Computed values

Task: estimate the PBEsol result for Cl1 Li1 O2 in #63.
Answer: incompressibility 27 GPa

Q: What does PBEsol give for B2 Co1 O6 Sr2 in #12 (-1.5% biaxial strain in the (001) plane)?
A: The net magnetization is 0.3 μ_B/atom.

Task: estimate the r²SCAN result for Ca1 Co5 in #191 (+2.4% shear strain between [11-20] and [1-100]) (remark: doubtful: the cells may be in different spin or electronic states, so their differences needn't come from the stated change).
Answer: net magnetization 1.4 μ_B/atom

Task: estimate the PBEsol result for Ta6 W1 in #139 (on the lattice of WMo6) (remark: doubtful).
Answer: electronic density of states near the Fermi level (within about 0.2 eV) 1.001 states/eV per atom